Formula; Symmetry; Case; Theory; Remark; Result
barium lanthanum telluride (BaLaTe2); R-3m; -; r2SCAN; doubtful; density of states N(E) averaged over approximately EF ± 0.4 eV 0.495 states/eV per atom
GeSi4C4Sn; Cm; Bi dopant on a Ge site (BiGe), 1 in 5; HSE12s; -; density of states N(E) averaged over approximately EF ± 0.4 eV 0.098 states/eV per atom
V6IrGe; Pm-3; -; MVS; -; density of states N(E) averaged over approximately EF ± 0.4 eV 0.934 states/eV per atom
gold copper silicide (AuCu4Si); C2/m; neutral Si on the Au site (SiAu), 24-atom cell; r2SCAN+SOC; -; density of states N(E) averaged over approximately EF ± 0.4 eV 0.300 states/eV per atom
YIrSn; Pnma; -; HSE12s; -; density of states N(E) averaged over approximately EF ± 0.4 eV 0.431 states/eV per atom
TaIrSi; Pnma; Ag substituting for Ta, 6.25% Ag; OFR2; -; density of states N(E) averaged over approximately EF ± 0.4 eV 0.366 states/eV per atom
Pd3In7 intermetallic; Im-3m; Na dopant on an In site (NaIn) (7-fold site), 1 in 28; PBEsol; doubtful; density of states N(E) averaged over approximately EF ± 0.4 eV 0.266 states/eV per atom
MgSc2Hf intermetallic; P4/mmm; -; AM05; -; density of states N(E) averaged over approximately EF ± 0.4 eV 1.115 states/eV per atom
sodium titanium selenide (NaTi5Se8); C2/m; -; r2SCAN-L; -; density of states N(E) averaged over approximately EF ± 0.4 eV 0.726 states/eV per atom
strontium gallium germanide (Sr2Ga2Ge); C2/m; neutral Ge vacancy (VGe), 30-atom cell; r2SCAN; -; density of states N(E) averaged over approximately EF ± 0.4 eV 0.429 states/eV per atom
AuSb2S2; P-1; Ni dopant on an Au site (NiAu), 1 in 6; HSE06; -; density of states N(E) averaged over approximately EF ± 0.4 eV 0.181 states/eV per atom
TiVRu intermetallic; I4mm; -; optB88-vdW; -; density of states N(E) averaged over approximately EF ± 0.4 eV 0.580 states/eV per atom
vanadium hafnium tantalum sulfide (VHf3TaS10); P3m1; -; r2SCAN; -; "density of states N(E) averaged over approximately EF ± 0.4 eV 0.281 states/eV per atom; spin polarization near EF 49.08 %; largest single-site spin moment (m_max) 1.287 Bohr magnetons"
Ba2Pd3AgIn4 intermetallic; C222; neutral Pd vacancy (VPd) (4-fold site), 30-atom cell; LDA; -; density of states N(E) averaged over approximately EF ± 0.4 eV 0.616 states/eV per atom
ordered PtS0.25Se1.75; P3m1; I dopant on a Se site (ISe) (site 1 of 7), 1 in 21; LDA; -; density of states N(E) averaged over approximately EF ± 0.4 eV 0.302 states/eV per atom
Mg5IrPt4 intermetallic; P4/mmm; neutral Mg on the Pt site (MgPt) (next to 8 Mg and 6 Pt), 40-atom cell; optB88-vdW; -; density of states N(E) averaged over approximately EF ± 0.4 eV 0.349 states/eV per atom
Sr2Mg3GaSn4 intermetallic; P-4m2; neutral Sr on the Mg site (SrMg) (5-fold site), 30-atom cell; LDA; -; density of states N(E) averaged over approximately EF ± 0.4 eV 0.307 states/eV per atom
NbPt2 intermetallic; Immm; Ag dopant on a Nb site (AgNb), 1 in 9; PBEsol; -; density of states N(E) averaged over approximately EF ± 0.4 eV 0.606 states/eV per atom
Ta3Mo5 intermetallic; P4/mmm; vanadium dopant on a Mo site (next to 2 Mo and 6 Ta), 1 in 20; r2SCAN; -; density of states N(E) averaged over approximately EF ± 0.4 eV 0.597 states/eV per atom
PdPtGe; I-4m2; Co substituting for Pt, 25% Co; LDA; -; density of states N(E) averaged over approximately EF ± 0.4 eV 0.392 states/eV per atom
Y2IrNi3; R-3m; neutral Ir vacancy, 24-atom cell; WC; -; density of states N(E) averaged over approximately EF ± 0.4 eV 0.814 states/eV per atom
Ni3Sn7; Im-3m; neutral Sn-on-Ni antisite, 40-atom cell; r2SCAN+rVV10; doubtful; density of states N(E) averaged over approximately EF ± 0.4 eV 0.446 states/eV per atom
Mg3IrZn8 intermetallic; Cm; neutral Zn vacancy (VZn) (site 2 of 4), 36-atom cell; HSE06; -; density of states N(E) averaged over approximately EF ± 0.4 eV 0.165 states/eV per atom
V5B2C; I4/mcm; Ti substituting for V (8-fold site), 5% Ti; r2SCAN+D3(BJ); -; density of states N(E) averaged over approximately EF ± 0.4 eV 0.483 states/eV per atom